Computed values

formula & case & functional & remark & result \\
\hline
amorphous O$_{60}$La$_{40}$ & Tl on the La site, avg. over sites & r2SCAN meta-GGA & the same calculation in HSE06 failed its lab check; a learned potential made the glass & (1+/0) level relative to the valence band maximum 0.08 eV; (0/1−) level relative to the valence band maximum 1.79 eV; (1−/2−) level relative to the valence band maximum 0.94 eV; (0/2−) level relative to the valence band maximum 1.37 eV \\
amorphous InGaZnO4 & interstitial Au & HSE06 hybrid DFT & this method failed its lab check; a learned potential made the glass; often metastable & standard deviation of the (+1/0) trap level above E$_{V}$ among sites 0.36 eV; standard deviation of the (0/-1) trap level above E$_{V}$ among sites 0.16 eV; standard deviation of the (+1/-1) trap level above E$_{V}$ among sites 0.25 eV \\
amorphous Si88Al12 oxynitride with 66% N & - & r2SCAN+rVV10 & a learned potential made the glass & minimum thermal conductivity κ$_{min}$ at room temperature from the Cahill model 1.5 W/(m·K); Cahill-Pohl lower limit to the thermal conductivity at high T 2.2 W/(m·K); P-wave velocity V$_{P}$ 9.11 km/s; shear sound velocity 5.30 km/s \\
amorphous Sn$_{15}$Ge$_{12}$Se$_{73}$ (at.%) & - & r2SCAN+rVV10 & a learned potential made the glass & mass per unit volume 4.57 g/cm^3 \\
amorphous (ZrO$_{2}$)$_{0.61}$(TiO$_{2}$)$_{0.39}$ & - & r2SCAN+rVV10 & a learned potential made the glass & density (d) 4.986 g/cm^3; elastic modulus (E) 143.401 GPa; average cation coordination number 6.310; average nearest-neighbor bond length 2.070 angstrom; energy of formation -3.526 eV per atom \\
amorphous (MgO)$_{0.424}$(SiO$_{2}$)$_{0.364}$(B$_{2}$O$_{3}$)$_{0.164}$(Al$_{2}$O$_{3}$)$_{0.048}$ & - & r2SCAN+rVV10 & a learned potential made the glass & phonon heat capacity C$_{v}$(100 K) in the harmonic approximation 0.293 J g⁻¹ K⁻¹; phonon heat capacity C$_{v}$(150 K) in the harmonic approximation 0.468 J g⁻¹ K⁻¹; phonon heat capacity C$_{v}$(200 K) in the harmonic approximation 0.613 J g⁻¹ K⁻¹; phonon heat capacity C$_{v}$(250 K) in the harmonic approximation 0.733 J g⁻¹ K⁻¹; phonon heat capacity C$_{v}$(300 K) in the harmonic approximation 0.831 J g⁻¹ K⁻¹; phonon heat capacity C$_{v}$(400 K) in the harmonic approximation 0.976 J g⁻¹ K⁻¹ \\
amorphous Co$_{69}$Fe$_{15}$B$_{16}$ (at.%) & - & r2SCAN meta-GGA & a learned potential made the glass & phonon heat capacity C$_{v}$(100 K) in the harmonic approximation 0.228 J g⁻¹ K⁻¹; phonon heat capacity C$_{v}$(150 K) in the harmonic approximation 0.320 J g⁻¹ K⁻¹; phonon heat capacity C$_{v}$(200 K) in the harmonic approximation 0.374 J g⁻¹ K⁻¹; phonon heat capacity C$_{v}$(250 K) in the harmonic approximation 0.408 J g⁻¹ K⁻¹; phonon heat capacity C$_{v}$(300 K) in the harmonic approximation 0.429 J g⁻¹ K⁻¹; phonon heat capacity C$_{v}$(400 K) in the harmonic approximation 0.454 J g⁻¹ K⁻¹ \\
amorphous Si87Ca13 oxide & - & r2SCAN+rVV10 & a learned potential made the glass & phonon heat capacity C$_{v}$(500 K) in the harmonic approximation 0.952 J g⁻¹ K⁻¹; phonon heat capacity C$_{v}$(600 K) in the harmonic approximation 1.01 J g⁻¹ K⁻¹ \\